Q: What does r2SCAN with half a core hole give for an O atom (neighbours Ga at 1.81 Å (which has 4 O), Zn at 2.01 Å (4 O), In at 2.08 Å (5 O)) in amorphous InGaZnO4 of low density (5.24 g/cm³) (defect-free, quenched sample 8, 1 eV broadening, energy scale calibrated to ZnO's measured peak) (remark: such values missed their lab check; a learned potential made the glass)?
A: The position of the 5th of 5 absorption peaks at the O K edge is 545.4 eV.

Task: estimate the r2SCAN with half a core hole result for an O atom (neighbours In at 2.07 Å (which has 5 O), In at 2.10 Å (6 O), In at 2.10 Å (5 O)) in amorphous multicomponent oxide with In, Ga and Zn cations in a mole ratio of 3:1:1 (undefected host, quenched structure no. 5, broadening width 1 eV, energies corrected to reproduce the experimental peak in ZnO) (remark: such values missed their lab check; a learned potential made the glass).
Answer: position of the 5th of 6 absorption peaks at the O K edge 542.8 eV and position of the 6th of 6 absorption peaks at the O K edge 545.5 eV

Task: estimate the LAK with a full core hole on r2SCAN geometries result for an O atom (neighbours Ga at 1.91 Å (which has 5 O), Ga at 2.02 Å (4 O), In at 2.32 Å (6 O), In at 2.35 Å (6 O); 1.75 Å from the defect) at an O vacancy (charge +2; the missing O was bonded to 3 Ga; nearest metals Ga at 1.6 Å, Ga at 2.3 Å, Ga at 3.0 Å, Ga at 3.2 Å and Ga at 3.3 Å) in amorphous multicomponent oxide with In, Ga and Zn cations in a mole ratio of 1:4:1 (1 eV broadening, energies calibrated against the measured ZnO peak) (remark: such values missed their lab check; a learned potential made the glass; includes a lasting rearrangement of the glass).
Answer: position of the 5th of 5 absorption peaks at the O K edge 545.5 eV